1. Ag5Al intermetallic (P-3m1, no. 164): r²SCAN calculated E_gap 0.0 eV
2. ScZr2Rh4Zn intermetallic (R-3m, no. 166): BEEF-vdW calculated E_gap 0.0 eV
3. Na2Cu2ZrS4 (C2/m), (010) surface, 7.4 Å film: HSE12s calculated E_gap 2.4 eV
4. lanthanum cobalt germanide La3Co2Ge4 (C2/m, no. 12), (010) surface plane, 4.2 Å thick film: HSE calculated E_gap 0.0 eV
5. magnesium palladium antimonide MgPd2Sb (Fm-3m, no. 225), (110) surface plane, 6.8 Å thick film: GGA-PBEsol calculated E_gap 0.0 eV
6. CsRbKCdF5 (Imm2, no. 44): HSE calculated E_gap 6.4 eV
7. tungsten ruthenium germanide WRuGe2 (Fm-3m, no. 225), (110) surface plane, 4.3 Å thick film: HSE calculated E_gap 0.0 eV
8. Na5InO4 (Pmmn), (010) surface, 3.8 Å film: LDA calculated E_gap 0.9 eV
9. Nb3WMo2 intermetallic (Cmmm, no. 65), (100) surface plane, 9.0 Å thick film: HSE calculated E_gap 0.0 eV
10. ordered Ta1.5Nb0.5Mo (110) (P4/mmm, no. 123), 9.1 Å thick film: HSE calculated E_gap 0.0 eV
11. Ti2ZrMoSe8 (C2/m), sheet, 1 layer: r2SCAN+rVV10 calculated E_gap 0.0 eV
12. L12 Pd3Ag (111), 6.8 Å thick film: HSE calculated E_gap 0.0 eV
13. RbAgH2Br4 (010) (I222, no. 23), 8.1 Å thick film: HISS calculated E_gap 5.2 eV
14. Fe4Pt intermetallic (I4/m, no. 87): HSE calculated E_gap 0.0 eV
15. YAu4Zn3 intermetallic (R-3m, no. 166): GGA-PBEsol calculated E_gap 0.0 eV
16. V4MoMn5 intermetallic (P4/mmm, no. 123): HISS calculated E_gap 0.0 eV
17. CaC2-type BaO2: r²SCAN calculated E_gap 2.7 eV
18. Ti3TaW4 intermetallic (Cmm2, no. 35): r2SCAN+D3(BJ) calculated E_gap 0.0 eV
19. LaNiCu2 intermetallic (R3m, no. 160): r2SCAN+rVV10 calculated E_gap 0.0 eV
20. VNbO4 (C2/m): HISS calculated E_gap 3.9 eV
21. PtSSe (C2/m, no. 12), nanosheet, layer number N = 1: rVV10 calculated E_gap 1.3 eV
22. niobium vanadium carbide Nb4VC5 (C2/m, no. 12): HSEsol calculated E_gap 0.0 eV
23. Y6P5As (010) (C2/m, no. 12), 17.9 Å thick film: HSE calculated E_gap 0.0 eV
24. CaPbTeS (P4/mmm, no. 123): revTPSS calculated E_gap 0.7 eV
25. In4AsNSb2 (Pm, no. 6): LAK calculated E_gap 0.0 eV
26. potassium lithium manganese chloride KLiMnCl6 (P312, no. 149), (11-20) surface plane, 6.2 Å thick film: PBEsol+DMFT calculated E_gap 0.0 eV
27. RuRhNi2 intermetallic (I-4m2, no. 119): r²SCAN calculated E_gap 0.0 eV
28. MnPd4Cu4 intermetallic (I4/mmm, no. 139): HISS calculated E_gap 0.0 eV
29. barium nickel gold phosphide BaNiAuP (P4/nmm, no. 129): HSE calculated E_gap 0.0 eV
30. CaScTiPt2 intermetallic (I-4m2, no. 119), (100) surface plane, 6.6 Å thick film: HSE calculated E_gap 0.0 eV
31. YNi4Sn6 intermetallic (I-42m, no. 121), (001) surface plane, 9.3 Å thick film: LDA calculated E_gap 0.0 eV
32. LaPt2Ga intermetallic (P6_3/mmc, no. 194), (11-20) surface plane, 10.9 Å thick film: LDA calculated E_gap 0.0 eV